{"compound": "reaction Ti(CH3CH(CH2)CH3)CpCl2* → Ti(CH3C(CH2)CH3)CpCl2* + H* on Al-terminated Al3Ti(110)", "method": "rev-vdW-DF2", "remark": "this method puts whole depositions too far uphill", "reaction energy (each species adsorbed separately) [eV]": 0.45}
{"compound": "reaction Rh(EtCp)(chd)* → Rh(chd)* + (EtCp)* on Rh(211)", "system": "chd: 1,3-cyclohexadiene", "method": "optB88-vdW//rev-vdW-DF2", "remark": "this method puts whole depositions too far uphill", "reaction energy (each species adsorbed separately) [eV]": -1.65}
{"compound": "TiN(100) (clean surface)", "system": "reaction HfCl4 → HfCl3* + Cl* at a full inhibitor layer of ethanol (bound by EtOH → C2H5O* + ½ H2; 6.7 per nm²), less one molecule per cell,, in-plane cell area 1.78 nm²", "method": "rev-vdW-DF2//r2SCAN+rVV10", "remark": "not checked against measurements", "reaction energy (from the separated reactants to the adsorbed products) [eV]": -2.31}
{"compound": "Co(0001) (clean surface)", "system": "reaction MoO2Cl2 → MoO2Cl* + Cl* at a full inhibitor layer of acetic acid (bound by AcOH → C2H3O2* + ½ H2; 6.8 per nm²), in-plane cell area 1.47 nm²", "method": "r2SCAN+rVV10", "remark": "not checked against measurements", "reaction energy (from the separated reactants to the adsorbed products) [eV]": -0.04}
{"compound": "the reaction cyclo[CH(O)CH2CH2CHCHCH]* + O* → cyclo[CH(O)CH2CHCHCHCH]* + OH* on Ru(10-15)", "method": "RPBE//rev-vdW-DF2", "remark": "not checked against measurements", "reaction energy (each species adsorbed separately) [eV]": 0.02}
{"compound": "the reaction NiCp(NO)* → Ni(Cp)* + NO* on Ni/Si-terminated NiSi(111)", "method": "r2SCAN+rVV10//rev-vdW-DF2", "remark": "this method puts whole depositions too far uphill", "reaction energy (each species adsorbed separately) [eV]": -1.04}
{"compound": "elementary step SiH2I2* → SiH2I* + I* on the Si-terminated (210) surface of TiSi (cell with b < c < a)", "method": "r2SCAN+rVV10//rev-vdW-DF2", "remark": "not checked against measurements", "reaction energy (each species adsorbed separately) [eV]": -0.32}
{"compound": "hydroxylated anatase TiO2(001) (4.7 terminal OH nm⁻²)", "system": "reaction O-H* + SiCl4 → O-SiCl3* + HCl (first ligand exchange), in-plane supercell area 1.28 nm²", "method": "ωB97M-V//r2SCAN+rVV10", "remark": "not checked against measurements", "reaction energy (from the separated reactants to the separated products) [eV]": -0.55, "reaction energy (from the separated reactants to the adsorbed products, before desorption) [eV]": -0.85, "desorption energy of the gaseous product [eV]": 0.30}
{"compound": "amorphous Al2O3 surface bearing 7.2 OH groups per nm²", "system": "reaction O-[C4H12NSi]* + WCl5 → O-WCl4* + [C4H12NSi]Cl at a full inhibitor layer of bis(dimethylamino)dimethylsilane (bound by SiMe2(NMe2)2 + H* → SiC4H12N* + C2H7N; 1.8 per nm²), less one molecule per cell,, in-plane cell area 1.11 nm²", "method": "rev-vdW-DF2//r2SCAN+rVV10", "remark": "not checked against measurements; one patch of a glass that a learned potential made; other bonds change too; the slab has a lower form", "reaction energy (from the separated reactants to the adsorbed products) [eV]": -1.04, "reaction energy (from the separated reactants to the separated products) [eV]": -0.75}
{"compound": "*CHNH → *HCN + *H on CoSi2(111) (Si-terminated)", "method": "rev-vdW-DF2", "remark": "not checked against measurements", "reaction energy (each species adsorbed separately) [eV]": 0.26}
{"compound": "reaction Ru(cyclo[CCHCHCHCHCH])(chd)* → Ru(chd)* + cyclo[CCHCHCHCHCH]* on Ru/Si-terminated CsCl-type RuSi(110)", "system": "chd: 1,3-cyclohexadiene", "method": "RPBE//rev-vdW-DF2", "remark": "this method puts whole depositions too far uphill", "reaction energy (each species adsorbed separately) [eV]": -0.03}
{"compound": "4H-SiC(0001), with one H on each top Si atom", "system": "etch step (*C)3SiH + F2(g) → (*C)2SiHF + *CF (F2 breaking the Si-C back bond), 0.98 nm² cell", "method": "rev-vdW-DF2//r2SCAN+rVV10", "remark": "not checked against measurements; a ligand bridges two atoms, which the equation doesn't show; on the hexagonally stacked one of this polytype's two terraces", "reaction energy (from the separated reactants to the product) [eV]": -1.88}
{"compound": "otherwise H-covered Si(001)-2×1, with its top layer of Ge", "system": "reaction Cl* + H* → HCl(g) (recombinative desorption; both atoms leave one Ge atom) with both atoms from the first of two neighbouring top atoms that aren't dimerised (GeH-Cl and GeH-H), 2.36 nm² cell", "method": "HSE06-D3(BJ)//r2SCAN+rVV10", "remark": "not checked against measurements", "reaction energy (to the separated products) [eV]": 1.48, "reaction energy (to the adsorbed products, before desorption) [eV]": 1.23, "desorption energy of the gaseous product [eV]": 0.25}
{"compound": "borosilicate glass (BSG) with 4 B atoms per 15 Si atoms (Si30B8O72 cell)", "system": "reaction B-O + H2O → B-OH + H-O of one molecule with one B-O bond, for cleavage of one typical 1.36 Å bond between the B under attack (bound to 3 O) and the departing O (bound to 1 B and 1 Si, bond angle 150°)", "method": "r2SCAN+rVV10", "remark": "this method missed its lab check on reaction energies; the glass is a bond-switching model", "reaction energy (from the free gas and the empty glass, negative if favourable) [eV]": -0.33}
{"compound": "W(110), with half a layer of O in threefold hollows (2×1)", "system": "reaction HfCp(NMe2)3 → C11H22HfN3* + H* (by C-H scission, on the surface's metal atoms; HfCp(NMe2)3 = (cyclopentadienyl)tris(dimethylamido)hafnium), 1.13 nm² cell", "method": "r2SCAN+rVV10", "remark": "not checked against measurements", "reaction energy (from the separated reactants to the adsorbed products) [eV]": -2.17}
{"compound": "the reaction Al(N(CH3)3)* → Al* + N(CH3)3* on Al/Co-terminated CoAl(110)", "method": "RPBE//rev-vdW-DF2", "remark": "this method puts whole depositions too far uphill", "reaction energy (each species adsorbed separately) [eV]": 0.82}